Computed values

MoRe2O9 (P4/mmm), +4.5% equibiaxial strain in (110); LDA; lattice constant a 3.776 Å; c 11.78 Å; crystal density 6.073 g/cm³; mean distance to the closest neighbouring atom 1.898 Å; smallest first-neighbour distance of molybdenum 1.888 Å; longest center-to-vertex distance in the Mo coordination polyhedron 2.019 Å
AgCuGa2Se4 (I-4); GGA-PBE; lattice constant a 5.841 Å; c 11.35 Å; crystal density 5.376 g/cm³; mean distance to the closest neighbouring atom 2.481 Å; smallest first-neighbour distance of selenium 2.454 Å; longest center-to-vertex distance in the Se coordination polyhedron 2.633 Å
Pt2Ge (P63/mmc), at 6 GPa; GGA-PBEsol; lattice constant a 4.199 Å; c 5.804 Å; crystal density 17.34 g/cm³; mean distance to the closest neighbouring atom 2.558 Å; smallest first-neighbour distance of germanium 2.425 Å; longest center-to-vertex distance in the Ge coordination polyhedron 2.425 Å
VMoN2 (P-3m1), +1.5% biaxial strain in the (0001) plane; GGA-PBEsol; lattice constant a 2.821 Å; c 5.404 Å; crystal density 7.796 g/cm³; mean distance to the closest neighbouring atom 2.092 Å; smallest first-neighbour distance of vanadium 2.067 Å; longest center-to-vertex distance in the V coordination polyhedron 2.067 Å
SiO2 (C2), -3% uniaxial strain along [010]; GGA-PBEsol; lattice constant a 7.735 Å; lattice parameter b 11.63 Å; c 4.960 Å; crystal density 1.958 g/cm³; mean distance to the closest neighbouring atom 1.620 Å; smallest first-neighbour distance of oxygen 1.610 Å [experiment: unstrained SiO2 (hexagonal): density = 2650 kg/m³ (298 K)]
Zr2SrBaO6 (P4/mmm), +1% equibiaxial strain in (001); GGA-PBEsol; lattice constant a 4.204 Å; c 8.284 Å; crystal density 5.710 g/cm³; mean distance to the closest neighbouring atom 2.253 Å; smallest first-neighbour distance of strontium 2.913 Å; longest center-to-vertex distance in the Sr coordination polyhedron 2.972 Å
MnP-type PtSi; GGA-PBEsol; lattice constant a 5.580 Å; lattice parameter b 3.603 Å; c 5.925 Å; crystal density 12.44 g/cm³; mean distance to the closest neighbouring atom 2.423 Å [experiment: a = 5.93 Å (oP8, on the paper's own axes), density = 12.4 g/cm³ (300 K)]
HfTiSnSiO8 (I-4m2), at 8 GPa; GGA-PBEsol; lattice constant a 6.420 Å; c 6.370 Å; crystal density 6.339 g/cm³; mean distance to the closest neighbouring atom 1.799 Å; smallest first-neighbour distance of oxygen 1.625 Å; longest center-to-vertex distance in the O coordination polyhedron 1.905 Å
ordered W0.5Mo0.5Te2 (P2_1/m); PBE+D3(BJ); lattice constant a 6.302 Å; lattice parameter b 3.482 Å; c 13.40 Å; crystal density 8.947 g/cm³; mean distance to the closest neighbouring atom 2.738 Å; β (conventional cell) 93.93 °
GaAlAs2 (P3m1), +1.2% biaxial strain in the (0001) plane; r²SCAN; lattice constant a 4.048 Å; c 13.11 Å; crystal density 4.400 g/cm³; mean distance to the closest neighbouring atom 2.468 Å; smallest first-neighbour distance of arsenic 2.464 Å; longest center-to-vertex distance in the As coordination polyhedron 2.477 Å
ZnHgI4 (P-4m2), -2.4% biaxial strain in the (001) plane; PBE+D3(BJ); lattice constant a 4.156 Å; c 12.86 Å; crystal density 5.785 g/cm³; mean distance to the closest neighbouring atom 2.727 Å; smallest first-neighbour distance of zinc 2.634 Å; longest center-to-vertex distance in the Zn coordination polyhedron 2.634 Å
MnTiSi2 (P2_1), uniaxially strained by +0.5% along [001]; GGA-PBEsol; lattice constant a 4.634 Å; lattice parameter b 4.757 Å; c 4.683 Å; crystal density 5.119 g/cm³; mean distance to the closest neighbouring atom 2.364 Å; smallest first-neighbour distance of manganese 2.263 Å
Pb2SnSe2Te (P3m1), at 1.5 GPa; GGA-PBE; lattice constant a 4.391 Å; c 10.76 Å; crystal density 7.569 g/cm³; mean distance to the closest neighbouring atom 3.068 Å; mean bond length between the Pb site and its 6 nearest neighbours 3.118 Å
WS2 (P2_1/c), uniaxially strained by -3% along [001]; GGA-PBEsol; lattice constant a 6.051 Å; lattice parameter b 6.000 Å; c 5.997 Å; crystal density 8.370 g/cm³; mean distance to the closest neighbouring atom 2.346 Å; smallest first-neighbour distance of sulfur 2.316 Å [experiment: unstrained WS2 (hexagonal, P63/mmc): density = 7.5 g/cm³ (298 K)]
NaF2, 2D sheet; GGA-PBEsol (remark: doubtful); lattice constant a 4.086 Å
GeHf2O6 (C222), +0.5% biaxial strain in the (100) plane; GGA-PBE; lattice constant a 5.998 Å; lattice parameter b 10.17 Å; c 6.564 Å; crystal density 4.358 g/cm³; mean distance to the closest neighbouring atom 1.841 Å; smallest first-neighbour distance of germanium 1.758 Å